Calculations on a Mn-on-Ru substitution (5-fold site) in LaRu2Sb2 (Cmme, no. 67) (sublattice concentration 1/12) with SevenNet-l3i5 (machine-learned potential) yield a substitution energy of 0.5 eV.

With r2SCANh, we obtain for an Al-on-In substitution (site 1 of 4) in In4Te2SeS (R3m, no. 160) (sublattice concentration 1/16) a calculated widest gap near the Fermi level of 1.126 eV and a calculated gap between filled and empty levels of 1.126 eV.

Calculations on the (010) CsHSe surface (P21/m, no. 11) (thickness t = 11.1 Å) with HSE06 hybrid DFT yield a distance between the film's outermost nuclei of 9.075 Å and a shortest distance between two atoms of 1.469 Å.

Calculations on a neutral Na-on-Hf antisite in NaBiHf2O6 (C2/m) (30-atom cell) with optPBE-vdW (remark: doubtful) yield a net spin moment of the cell of 0.333 μB and a largest spin moment on one atom of 0.057 μB.